A neutral vacancy on the phosphorus sublattice (site 4 of 4) in In2GaBP4 [Pm] (supercell size: 32 atoms, reference: pure elements) was studied in MS1 (remark: doubtful: it includes the strain energy of another functional's geometry), where its ΔEf equals 1.61 eV.
Within r2SCAN, a neutral In-on-Cr antisite in AuInCr4S8 [F-43m] (28-atom cell, from the pure elements) is found to have a ΔEf of 1.16 eV.
A neutral Ba-on-Mg antisite in BaMgGa3 [I-4m2] (25-atom cell, from the pure elements) was studied in PET-OMAD-S (machine-learned potential), where its ΔEf equals 1.22 eV.
A neutral Te vacancy in Zr2N2Te [P-3m1] (30-atom cell, from the pure elements) was studied in HSE06 (remark: doubtful: it includes the strain energy of another functional's geometry), where its ΔEf equals 2.33 eV.
Neutral antisite phosphorus on the arsenic sublattice in In3P2As [P63mc] (supercell size: 36 atoms, reference: pure elements) was studied in PET-OMat-S (machine-learned potential), where its ΔEf equals -0.04 eV.
Neutral antisite indium on the platinum sublattice (site 3 of 3) in Pt8In2P [P4/mmm] (supercell size: 33 atoms, reference: pure elements) was studied in HSE06 (remark: doubtful: it includes the strain energy of another functional's geometry), where its ΔEf equals 0.49 eV.
A neutral hydrogen interstitial in Hf6O [P-31m] (Hf-rich case, periodic cell with 28 atoms) was studied in r2SCAN+D3(BJ)-ATM, where its ΔEf equals -0.44 eV.
A neutral Si vacancy (site 3 of 6) in Sn5Ge5Si6 [P3m1] (48-atom cell, from the pure elements) was studied in r2SCAN (remark: doubtful), where its ΔEf equals -0.61 eV.
Within r2SCAN+rVV10, a neutral vacancy on the tellurium sublattice in WSeTe [Pmmn] (supercell size: 24 atoms, reference: pure elements) is found to have a ΔEf of 2.97 eV.
Within PBEsol, a neutral vacancy on the nickel sublattice (next to 8 Ni, 2 Ta and 2 Zn) in TaNi6Zn [P4/mmm] (supercell size: 32 atoms, reference: pure elements) is found to have a ΔEf of 1.86 eV.
Within TM, a neutral Ag vacancy (site 2 of 2) in RbAgBr3 [I4/m] (30-atom cell, from the pure elements) (remark: doubtful: it includes the strain energy of another functional's geometry) is found to have a ΔEf of 1.31 eV.
A neutral vacancy on the scandium sublattice in ScPtPd2 [P4/mmm] (supercell size: 32 atoms, reference: pure elements) was studied in PBEsol, where its ΔEf equals 5.34 eV.
Within PBEsol, a neutral vacancy on the ruthenium sublattice (site 2 of 7) in Ti3Ta2Nb2Ru7 [Pm] (supercell size: 28 atoms, reference: pure elements) is found to have a ΔEf of 2.05 eV.
Within r2SCAN, neutral antisite antimony on the copper sublattice (site 1 of 3) in Ba2Cu4GeSb3 [P-4m2] (supercell size: 30 atoms, reference: pure elements) is found to have a ΔEf of 1.53 eV.
Within LDA, a neutral vacancy on the cobalt sublattice in La9Co2Sn3 [P-3m1] (supercell size: 28 atoms, reference: pure elements) (remark: doubtful: it includes the strain energy of another functional's geometry) is found to have a ΔEf of 0.20 eV.
A neutral vacancy on the molybdenum sublattice (site 2 of 4) in molybdenum(VI) oxide (MoO3) [P1] (Mo-rich case, periodic cell with 32 atoms) was studied in PBEsol, where its ΔEf equals 10.62 eV.